{"compound": "CaZn2As2", "space_group": "P-3m1", "system": "-2% biaxial strain in the (0001) plane", "method": "r2SCAN meta-GGA", "electron effective mass [electron masses]": 0.30}